* polar orthorhombic Hf₀.₅Zr₀.₅O₂ containing Si on 3.12% of cation sites and uncompensated V_O on 1.56% of O sites, cell and ions relaxed to zero stress, single Zr₁₆Hf₁₅SiO₆₃ SQS cell, single-domain state, 1 along the long axis, 3 along P measured from the fluorite phase: r2SCAN+rVV10 clamped-ion piezoelectric constant e33 0.63 C/m², piezoelectric tensor component e33, internal-displacement contribution -1.88 C/m², clamped-ion elastic modulus C33 429 GPa
* cation-codoped polar orthorhombic ZrO₂ containing La (12.5% of cation sites) and Ta (12.5% of cation sites), cell and ions relaxed to zero stress, single Zr₂₄La₄Ta₄O₆₄ SQS cell, single-domain state, 1 along the long axis, 3 along P measured from the fluorite phase: r2SCAN+rVV10 (remark: the polar phase is strongly distorted; functionals disagree widely) clamped-ion piezoelectric constant e33 0.45 C/m², piezoelectric tensor component e33, internal-displacement contribution -2.87 C/m²
* Gd-doped polar orthorhombic ZrO₂ (Pca2₁) with Gd on 18.8% of cation sites and charge-compensating vacancies on 4.69% of O sites, cell and ions relaxed to zero stress, single Zr₂₆Gd₆O₆₁ SQS cell, single-domain state, 1 along the long axis, 3 along P measured from the fluorite phase: r2SCAN+rVV10 (remark: the polar phase is strongly distorted; a more distorted form of the stress-free polar phase is lower; linear only in small strains; functionals disagree widely) clamped-ion piezoelectric constant e33 0.42 C/m², piezoelectric tensor component e33, internal-displacement contribution -0.82 C/m²
* wurtzite Al0.67Sc0.33N with Lu on 4.17% of the cation sites, stress-free, one quasi-random Al30Sc16Lu2N48 cell, single domain: r2SCAN+rVV10 clamped-ion piezoelectric constant e33 -0.49 C/m², piezoelectric tensor component e33, internal-displacement contribution 3.13 C/m², clamped-ion elastic modulus C33 354 GPa